With MACE-MPA-0 (machine-learned potential), we obtain for monoclinic Bi3Br2ISr6 [C2/m] (+4.5% equibiaxial strain in (001), other strain components zero) an E_strained − E_unstrained of 22.17 meV atom⁻¹ and an average in-plane stress (tensile positive) of 1.786 GPa.
With TM, we obtain for trigonal C6CrMoSi4 [P3m1] a magnetic moment of 0.17 μ_B/atom.
With r²SCAN+rVV10, we obtain for orthorhombic Ir2O8TaV [Immm] (+1% (001) biaxial strain) a magnetic moment of 0.04 μ_B/atom.
With HSE, we obtain for tetragonal Al3AsP2 [I-4m2] (+2% (001) biaxial strain) a theoretical direct band gap of 2.563 eV.
Calculations on orthorhombic Ir5Pt [Cmmm] (+2% equibiaxial strain in (001), other strain components zero) with GGA-PBEsol yield a theoretical band gap Eg of 0.00 eV.
With MACE-MPA-0 (machine-learned potential), we obtain for orthorhombic Na2O4Pd3 [Immm] (uniaxially strained by +2% along [001], zero transverse strain) (remark: without LO-TO splitting) a highest phonon wavenumber at q = 0 (without LO–TO splitting) of 514 cm^-1.
Calculations on ZnAlSbTe [R3m] with GW (G₀W₀@r²SCAN) yield a theoretical band gap Eg of 2.26 eV.
Calculations on hR24-B3W with HSE yield an electronic DOS in a window of about ±0.2 eV centered on the Fermi energy of 0.077 states/eV per atom, a G_VRH of 262.9 GPa, an E_VRH of 614.4 GPa, a stiffness matrix element C11 of 687.1 GPa, a stiffness matrix element C12 of 103.6 GPa and a stiffness matrix element C13 of 177.9 GPa.
With GGA-PBEsol, we obtain for tetragonal Ga2PoTe4 [I4/m] (remark: doubtful) an εs of 22.4.
With OFR2, we obtain for Ta4W [R-3m] an electronic DOS in a window of about ±0.2 eV centered on the Fermi energy of 1.042 states/eV per atom.
Calculations on cubic CdLi2Mg [Fm-3m] with r²SCAN yield an average volume per atom of 18.5 Å³/atom.
Calculations on orthorhombic BaCaSi4 [C2221] with HSE yield a theoretical band gap Eg of 0.00 eV.